Simulation summary

At the DFT (r2SCAN) level, MgRuIn2 (Cmcm) shows a volume of 20 Å3/atom.

At the r2SCAN+D3(BJ)-ATM level, the (001) surface plane of CsAu2F7 (cesium gold fluoride) (C2/c) (12.6 Å slab) shows a γ_surf of 0.2 J m⁻².

According to DFT (r2SCAN), a substitutional Co impurity at the Al site in CsCl-type PdAl (1 of 16 replaced) has a DOS near EF (about ±0.4 eV) of 0.320 states/eV per atom, a degree of spin polarisation around EF of -3.17 % and a largest local magnetic moment (spin contribution) of 2.094 Bohr magnetons.

According to r2SCAN+SOC, HfInN2 (hafnium indium nitride) (P4/nmm) has a calculated E_gap of 0.0 eV.

According to rev-vdW-DF2, a substitutional As impurity at the Te site (next to 3 Hg and 1 Zn) in Hg3ZnTe4 (mercury zinc telluride) (Amm2) (x_As = 25%) has a calculated electronic gap between occupied and empty levels of 0.000 eV.

According to hybrid DFT (HSE06), a silver antimony disulfide(010) slab (Pnma) (9.6 Å slab) has a mean nearest-neighbour (NN) spacing of 2.428 Å, a distance between the top and bottom atomic planes of the slab of 8.283 Å and a separation of the closest pair of atoms of 2.359 Å.

At the DFT (r2SCAN) level, the (010) surface of CuBiO2 (C2/m) (9.0 Å film) shows an IP of 4.1 eV.

According to DFT-PBEsol, a neutral In vacancy (site 1 of 2) in Y3Sc2In3N8 (C2/m) (32-atom cell, from the pure elements) (remark: doubtful) has an energy of formation of 5.2 eV.